Simulation summary

monoclinic HfO2 [P2_1/c], biaxially strained by -2.25% in the (001) plane, cell otherwise fixed | GGA-PBEsol | electron band mass 1.09 m0
tetragonal AgAsF4 [P4/mmm] | LDA | electron band mass 0.50 m0
BaLuFe2O5 [P4/mmm] | SevenNet-0 (machine-learned potential) | bulk modulus 115 GPa
Ti5Pd [P4/mmm], +1.6% uniaxial strain along [001] | vdW-DF3-opt2 | electronic DOS in a window of about ±0.2 eV centered on the Fermi energy 1.286 states/eV per atom
rhombohedral VPd2Au [R-3m] | r²SCAN | bulk modulus 177 GPa
tetragonal V5Pd [P4/mmm] | MEAM (force field) | average volume per atom 14.1 Å^3/atom
monoclinic AgCuInTe3 [Cm] | MACE-MPA-0 (machine-learned potential) | min. optical phonon freq. at Γ (imag. as negative) 40.66 cm^-1
tetragonal AgNi2VS4 [P-42m], biaxial ε_∥ = +2%, (001) plane | LDA (remark: doubtful: the smearing may have much effect on the result) | magnetic moment 0.00 μ_B/atom
trigonal ZrCr3Al2C2 [P3m1] | HSE | electronic DOS in a window of about ±0.2 eV centered on the Fermi energy 0.253 states/eV per atom | shear modulus (VRH average) 137.0 GPa | Hill-averaged Young's modulus 330.9 GPa | elastic tensor component C11 361.4 GPa | elastic tensor component C12 86.29 GPa | elastic tensor component C13 119.0 GPa
orthorhombic Cs2Ca2H2Cl3F [Cmme] | TM (remark: doubtful: it includes the strain energy of another functional's geometry) | ΔE vs. Fmmm order -0.601 meV per atom
C4H12AgN2O6 [C2/c] | r2SCAN+D3(BJ) | bulk modulus 26 GPa
orthorhombic Cr5Mn [Cmmm] | r²SCAN (remark: doubtful) | electronic DOS in a window of about ±0.2 eV centered on the Fermi energy 0.505 states/eV per atom | spin polarization around the Fermi energy 44.49 % | maximum atom-resolved spin moment 2.530 μ_B